DFT results

Task: estimate the r2SCAN+rVV10 result for the reaction O-H* + BCl3 → O-BCl2* + HCl (first ligand exchange) on OH- and H-passivated Si(100)-2×1 with one of each per dimer, lined up on opposite sides of the dimer row (1.18 nm² cell) (remark: its k-points omit Γ, so the gap may be too wide).
Answer: highest occupied level of the slab (before the step, relative to vacuum) -4.94 eV, lowest unoccupied level of the slab (before the step, relative to vacuum) -3.39 eV and highest occupied level of the slab (after the step, with any gaseous product gone, relative to vacuum) -5.27 eV

Q: What does r2SCAN+rVV10 give for the etch step (*O)3Si(CH3) + H2O(g) → (*O)3Si(OH) + CH4(g) (H2O replacing CH3) on α-cristobalite SiO2(101) with 4.9 Si-CH3 per nm² (1.63 nm² cell)?
A: The highest occupied level of the slab (after the step, with any gaseous product gone, relative to vacuum) is -7.38 eV, the lowest unoccupied level of the slab (after the step, with any gaseous product gone, relative to vacuum) is -0.74 eV and the change in the cell's outward dipole (after the step, with any gaseous product gone, from the surface before the step) is -0.06 e Å.